First-principles data

* near-interface Zn_Al in an a-Al2O3/a-InGaZn4O7 stack, 5-coordinated site (all O) in amorphous Al2O3, 5.1 Å away from interface 2: HSE06 (remark: one site in one model; this method missed its lab check) isotropic HFCC (17O) of the atom with the largest spin population, charge state 0 -121.3 MHz
* 4H-SiC (space group P63mc), Al on Si's site next to a vacancy of C, on the hexagonal site of C and the quasi-cubic site of Si, net spin 0 μB at charge +1 and 1 μB at charge 0, in a metastable form at charge +1: HSE06 (remark: such barriers missed their lab check, and real ones can be far lower) Marcus activation energy for electron capture by the defect in charge state +1 0.30 eV, classical activation energy for hole capture at charge 0, from the CC diagram 1.24 eV, Marcus activation energy for hole capture by the defect in charge state 0 1.25 eV
* Ti5Si3 (pentatitanium trisilicide) (space group P63/mcm, no. 193), Rh dopant on a Ti site (RhTi), lowest-energy inequivalent site: PBEsol on r2SCAN geometries (remark: not checked against measurements) solution energy of Rh relative to bulk Rh and bulk Ti -0.01 eV
* Ni(iPr-amd)2* → Ni(CH3CH(CH3)NC(CH3)NC(CH3)CH3)(iPr-amd)* + H* on Al/Ni-terminated NiAl(110) at a C2H5 precoverage of 3.0 nm⁻², 1.64 nm² cell, iPr-amd: N,N'-diisopropylacetamidinate: rev-vdW-DF2 (remark: this method missed its lab check on clean surfaces' barriers; the clean surface was searched harder than the layer; it binds differently on the clean surface) transition-state destabilisation relative to the clean surface, both energies referenced to the gas (positive = less stable) 0.70 eV